Co₂CrFe₃O₈ [#166], +1.5% biaxial strain parallel to (0001), zero out-of-plane strain by DFT-PBE -> D(E) averaged from about 0.4 eV below to about 0.4 eV above E_F 0.744 states/eV per atom, spin polarisation near the Fermi level -8.57 %, largest atomic spin magnetic moment 3.574 Bohr magnetons, strain energy 4.616 meV/atom, avg. in-plane stress (+ = tension) 5.024 GPa
TaZr₂MoB₈ [#47] by DFT-PBEsol -> D(E) averaged from about 0.4 eV below to about 0.4 eV above E_F 0.282 states/eV per atom
Sb₄Ga₃As₇ [#160] by DFT (LDA) -> D(E) averaged from about 0.4 eV below to about 0.4 eV above E_F 0.270 states/eV per atom
K₂AuF₄ [#12], input structure in space group C2/m by DFT-PBEsol (remark: doubtful) -> D(E) averaged from about 0.4 eV below to about 0.4 eV above E_F 0.347 states/eV per atom
manganese diselenide [#205] by DFT (LDA) -> D(E) averaged from about 0.4 eV below to about 0.4 eV above E_F 0.823 states/eV per atom, spin polarisation near the Fermi level -86.83 %, largest atomic spin magnetic moment 1.060 Bohr magnetons; vs experiment: MnSe2 (pyrite, Pa-3): ordered moment 5 μB (for Mn)
Ba3Ru2O7 [I4/mmm], +2% uniaxial strain along [001], other dimensions held by DFT-PBEsol (remark: doubtful) -> D(E) averaged from about 0.4 eV below to about 0.4 eV above E_F 0.581 states/eV per atom, largest atomic spin magnetic moment 0.720 Bohr magnetons
RbYCr2O6 [P4/mmm], no spin by DFT (LDA) -> D(E) averaged from about 0.4 eV below to about 0.4 eV above E_F 0.625 states/eV per atom
Zr4V4W3Re [C2/m], +2% uniaxial strain along [100], other dimensions held by AM05 (remark: doubtful) -> D(E) averaged from about 0.4 eV below to about 0.4 eV above E_F 0.945 states/eV per atom
Hf2Ag [Fmmm] by DFT-PBE -> D(E) averaged from about 0.4 eV below to about 0.4 eV above E_F 0.507 states/eV per atom
NbWCr2N2 [P4/nmm], P4/nmm order with 50% unlike pairs by DFT-r2SCAN -> D(E) averaged from about 0.4 eV below to about 0.4 eV above E_F 0.402 states/eV per atom
AuCu₅Sn₆ [#12], -3% isotropic strain within the (010) plane by DFT-PBE -> D(E) averaged from about 0.4 eV below to about 0.4 eV above E_F 0.385 states/eV per atom, strain energy 14.91 meV/atom, avg. in-plane stress (+ = tension) -3.871 GPa
Sn₆C₅Ge [#156], pressurized to 4.5 GPa by DFT-r2SCAN -> D(E) averaged from about 0.4 eV below to about 0.4 eV above E_F 0.167 states/eV per atom
Pt4Se7Te [Cm] by DFT-PBEsol -> D(E) averaged from about 0.4 eV below to about 0.4 eV above E_F 0.312 states/eV per atom
TaRuS₄ [#14], pressurized to 15 GPa by rSCAN -> D(E) averaged from about 0.4 eV below to about 0.4 eV above E_F 0.428 states/eV per atom
RuCo₃ [#187] by DFT-PBEsol -> D(E) averaged from about 0.4 eV below to about 0.4 eV above E_F 1.091 states/eV per atom, largest atomic spin magnetic moment 1.607 Bohr magnetons
Ag₆AsPO₈ [#195], pressurized to 12 GPa by DFT-PBE (remark: doubtful) -> D(E) averaged from about 0.4 eV below to about 0.4 eV above E_F 0.075 states/eV per atom
Mg5In2 [C2/m], +3% biaxial strain in the (100) plane, other dimensions held by DFT-PBE -> D(E) averaged from about 0.4 eV below to about 0.4 eV above E_F 0.374 states/eV per atom
V₅B₂Si T2 phase, -1% strain applied along the [110] axis by DFT-r2SCAN -> D(E) averaged from about 0.4 eV below to about 0.4 eV above E_F 0.396 states/eV per atom, strain energy 1.496 meV/atom, uniaxial normal stress (compression negative) -4.359 GPa
Co₄B₃ [#15] by DFT (LDA) -> D(E) averaged from about 0.4 eV below to about 0.4 eV above E_F 0.910 states/eV per atom
Nb₅C₆ [#193] by DFT-PBE -> D(E) averaged from about 0.4 eV below to about 0.4 eV above E_F 0.325 states/eV per atom
NbW₃S₈ [#63] by PBE+D3(BJ) (remark: doubtful) -> D(E) averaged from about 0.4 eV below to about 0.4 eV above E_F 0.252 states/eV per atom
LaFeS₃ [#160], pressurized to 4.5 GPa by DFT-PBE -> D(E) averaged from about 0.4 eV below to about 0.4 eV above E_F 0.654 states/eV per atom, largest atomic spin magnetic moment 2.171 Bohr magnetons
Bi₂Se [#164], +0.5% isotropic strain within the (0001) plane by DFT (LDA) -> D(E) averaged from about 0.4 eV below to about 0.4 eV above E_F 0.526 states/eV per atom
In₆Sb₅N [#157] by DFT-PBEsol -> D(E) averaged from about 0.4 eV below to about 0.4 eV above E_F 0.105 states/eV per atom